DFT results

atomic fluorine overlayer on the Mo/Si-terminated tetragonal MoSi2(110) surface, periodic surface cell of 1.25 square nanometres / harmonic free energies on optB88-vdW//rev-vdW-DF2 (remark: not checked against measurements; rough, and ignores reactions; a lower bound, as no denser layer was counted) / equilibrium adsorbate coverage at 200 °C, p(F2) = 10 Pa: 16.8 per nm² / equilibrium adsorbate coverage at 300 °C, p(F2) = 10 Pa: 16.8 per nm² / equilibrium adsorbate coverage at 400 °C, p(F2) = 10 Pa: 16.8 per nm²
adsorbed layer of atomic iodine on NiSi(010) (Ni/Si-terminated, cell axes b < a < c), periodic surface cell of 1.16 square nanometres / harmonic free energies on r²SCAN+rVV10//rev-vdW-DF2 (remark: not checked against measurements; rough, and ignores reactions; a lower bound, as no denser layer was counted) / equilibrium adsorbate coverage at 200 °C, p(I2) = 10 Pa: 7.8 per nm²
I overlayer of adatoms on Al-terminated NiAl(100), periodic surface cell of 1.0 square nanometres / harmonic free energies on optB88-vdW//rev-vdW-DF2 (remark: not checked against measurements; rough, and ignores reactions) / equilibrium adsorbate coverage at 200 °C, p(I2) = 10 Pa: 7.0 per nm² / equilibrium adsorbate coverage at 300 °C, p(I2) = 10 Pa: 7.0 per nm² / equilibrium adsorbate coverage at 400 °C, p(I2) = 10 Pa: 7.0 per nm²
atomic chlorine overlayer on the platinum (111) surface, periodic surface cell of 1.29 square nanometres / harmonic free energies on RPBE//rev-vdW-DF2 (remark: rough, and ignores reactions) / equilibrium adsorbate coverage at 200 °C, p(Cl2) = 10 Pa: 6.2 per nm² / equilibrium adsorbate coverage at 300 °C, p(Cl2) = 10 Pa: 6.2 per nm² / equilibrium adsorbate coverage at 400 °C, p(Cl2) = 10 Pa: 4.7 per nm²
overlayer of O atoms on the mixed Si/Ti termination of C54-type TiSi2(131) (axes chosen so that a < b < c), periodic surface cell of 1.11 square nanometres / harmonic free energies on RPBE//rev-vdW-DF2 (remark: not checked against measurements; rough, and ignores reactions; a lower bound, as no denser layer was counted) / equilibrium adsorbate coverage at 200 °C, p(O2) = 10 Pa: 16.3 per nm² / equilibrium adsorbate coverage at 300 °C, p(O2) = 10 Pa: 16.3 per nm² / equilibrium adsorbate coverage at 400 °C, p(O2) = 10 Pa: 16.3 per nm²